| Crystal | Symmetry | Theory | Elastic constant C33 [GPa] | Elastic constant C44 [GPa] |
|---|---|---|---|---|
| Sr2HfTaO6 | P4/mmm, #123 | PBEsol | 385.1 | 58.98 |
| LiPbN | P42/mmc, #131 | PBEsol | 118.8 | 1.80 |